First-principles data

tetragonal BaCdAl (space group I4/mmm) / HSE06 / ΔHf: -0.23 eV/atom
orthorhombic SrMgAgAl₂ (space group Imm2) / PBEsol / ΔHf: -0.23 eV/atom
CoNiAl2 (space group P4/mmm) / HSE06 / ΔHf: -0.57 eV/atom
rhombohedral In₂Ga₃As₃Bi₂ (space group R3m) / r²SCAN / ΔHf: -0.19 eV/atom
orthorhombic LaZn₃ (space group Pmmn) / vdW-DF-C09 (remark: doubtful: it includes the strain energy of another functional's geometry) / ΔHf: -0.28 eV/atom
rhombohedral KScIn₂Br₆ (space group R3) / PBEsol / ΔHf: -1.40 eV/atom
trigonal CaYAu₂Ge₂ (space group P3̄m1) / r²SCAN / ΔHf: -0.82 eV/atom
tetragonal ScTiCu₄SiAl (space group P4/mmm) / AM05 / ΔHf: -0.35 eV/atom
Mg2Hg2SeTe3 (space group P3m1) / rev-vdW-DF2 (remark: doubtful: it includes the strain energy of another functional's geometry) / ΔHf: -0.48 eV/atom
tetragonal KAuF₄ (space group I4/mcm) / LDA / ΔHf: -1.98 eV/atom
trigonal Hg₄SnPb₃S₄ (space group P3m1) / rev-vdW-DF2 / ΔHf: -0.33 eV/atom
orthorhombic Sr₂NiAgSi₆ (space group Amm2) / optB86b-vdW (remark: doubtful: it includes the strain energy of another functional's geometry) / ΔHf: -0.36 eV/atom
bixbyite In2O3 (space group Ia-3) / PBEsol / ΔHf: -1.65 eV/atom; vs experiment: formation enthalpy -925.79 kJ/mol (cubic, 298.15 K)
tetragonal CrSi₂ (space group I4/mmm) / SevenNet-0 (machine-learned potential) / ΔHf: -0.40 eV/atom; vs experiment: CrSi2 (P6222): formation enthalpy -23.1 kcal/mol (298 K)
hexagonal Pt₂Ge (space group P6₃/mmc) / PBEsol / ΔHf: -0.25 eV/atom
tetragonal TaMo₄ (space group I4/mmm) / PET-OMAD-S (machine-learned potential) / ΔHf: -0.09 eV/atom
InGa3N3As (space group P3m1) / optB88-vdW / ΔHf: -0.29 eV/atom
orthorhombic Pd₂LiCd₅ (space group Cmmm) / PET-OMat-S (machine-learned potential) / ΔHf: -0.30 eV/atom
rhombohedral BaPdAgIn (space group R3m) / r2SCAN-L / ΔHf: -0.48 eV/atom
Ag3Si (space group C2/m) / HSE06 / ΔHf: 0.22 eV/atom
trigonal ordered InP₀.₈₇₅As₀.₁₂₅ (space group P3m1) / PBEsol / ΔHf: -0.20 eV/atom
trigonal GaAl₂BN₄ (space group P3m1) / PBEsol / ΔHf: -0.95 eV/atom
tetragonal TiTaC₂ (space group P4mm) / optB88-vdW (remark: doubtful: it includes the strain energy of another functional's geometry) / ΔHf: -0.95 eV/atom
tetragonal ordered In₀.₇₅Al₀.₂₅As (space group P4̄m2) / r²SCAN / ΔHf: -0.44 eV/atom
rhombohedral InLaTe₂ (space group R3m) / vdW-DF2 / ΔHf: -1.19 eV/atom
cubic TiMnRhGe (space group F4̄3m) / LDA / ΔHf: -0.63 eV/atom
Ca2RuGaN (space group P4/mmm) / PBEsol / ΔHf: -0.54 eV/atom
orthorhombic Mg₂NiGa₃ (space group Pmm2) / rMS-RPBEl (remark: doubtful: it includes the strain energy of another functional's geometry) / ΔHf: -0.21 eV/atom
tetragonal Ag₃Al (space group I4/mmm) / HSE06 (remark: doubtful: it includes the strain energy of another functional's geometry) / ΔHf: -0.05 eV/atom
trigonal FeMo₃Al₂ (space group P3m1) / MACE-MPA-0 (machine-learned potential) (remark: not the ground state) / ΔHf: -0.10 eV/atom
tetragonal ZrNbSn (space group I4/mmm) / MS0 / ΔHf: -0.52 eV/atom
tetragonal Ba₂Ta₂Se₂OF₂ (space group I4/mmm) / r²SCAN / ΔHf: -2.30 eV/atom